First-principles data

amorphous InGaZnO4 quenched at 270 K/ps, O atom (bonded to 1 In, 2 Ga and 1 Zn; to 1 In, 1 Ga and 1 Zn without the defect; 3.20 Å from the defect) at an O vacancy (charge 0; the missing O was bonded to 1 In, 1 Ga and 2 Zn; nearest metals Zn at 1.7 Å, Zn at 1.7 Å, Ga at 1.7 Å, In at 2.4 Å and In at 3.4 Å) by LAK on r2SCAN geometries (remark: such values missed their lab check; a learned potential made the glass; includes a lasting rearrangement of the glass) => electric quadrupole coupling constant C_Q of the O-17 nucleus 2.65 MHz